Calculated properties

When Mg3GaC (Pm-3m) is calculated with vdW-DF2, the lowest optical phonon frequency at Γ (imaginary shown as negative) is 120.9 cm^-1.